Simulation summary

TlBS₂ (space group R3̄m) / r²SCAN / electron DOS mass 1.94 m0 / DOS effective mass m_d* for holes 6.76 m0 / minimum energy separation to the next conduction band for states near the CBM 0.40 eV / minimum directional electron effective mass 0.79 m0 / electron effective mass in the heaviest direction 1.58 m0 / splitting between the spin-up and spin-down conduction band minima 0.00 eV
InAlO₃ (space group P6₃/mmc) / r2SCAN+rVV10 / electron DOS mass 0.29 m0 / DOS effective mass m_d* for holes 6.22 m0 / minimum energy separation to the next conduction band for states near the CBM 1.47 eV / minimum directional electron effective mass 0.29 m0 / electron effective mass in the heaviest direction 0.31 m0 / splitting between the spin-up and spin-down conduction band minima 0.00 eV